Computed values

Q: What does r2SCAN+D3(BJ) give for Ba₄ClHN₂ (space group R-3m)?
A: The theoretical band gap is 1.32 eV.

Task: estimate the DFT (PBEsol) result for CoNi₅Si₃ (space group I-4m2) (with the lattice vectors of CoPt₅Si₃).
Answer: mean distance to the nearest neighbour 2.412 Å and mean distance from the Ni site to its first shell of neighbours 2.633 Å

Q: What does DFT (PBEsol) give for AgCuNi₁₂Pd₂ (space group Cmmm)?
A: The formation energy is 0.08 eV/atom.

Task: estimate the HSE06 hybrid DFT result for As₆B₄GaIn (space group Cm) (-2% strain applied along the [001] axis).
Answer: theoretical band gap 0.77 eV

Task: estimate the DD-PBE0 result for Hf2ZrSnO8 (space group P-42m).
Answer: theoretical smallest direct gap 5.907 eV and median energy of the optical transitions 10.54 eV

Q: What does DFT (PBEsol) give for SrPtGe3 (space group I4mm) (-1.5% biaxial strain in the (001) plane)?
A: The volume is 20.0 Å³/atom.

Task: estimate the HSE06 hybrid DFT result for AlMoNb₂ (space group P4₂/mmc) (remark: doubtful: it includes the strain energy of another functional's geometry).
Answer: formation energy -0.19 eV/atom

Task: estimate the SevenNet-l3i5 (machine-learned potential) result for IrAg7 (space group Fm-3m) (on the lattice of IrPd7).
Answer: shear modulus (Hill average) 47.15 GPa, Young's modulus (Hill average) 131.2 GPa, elastic constant C11 229.7 GPa, elastic constant C12 187.7 GPa, elastic constant C44 80.31 GPa and Poisson's ratio (Hill average) 0.392